First-principles data

CaAu2GeS4 (space group I222) by r2SCAN => unit-cell edge length a 6.300 Å, b-axis length 8.715 Å, unit-cell edge length c 6.992 Å, D_calc 5.492 g/cm3, avg. NN distance rNN 2.335 Å, average distance d_avg from Au to the 5 nearest atoms 2.871 Å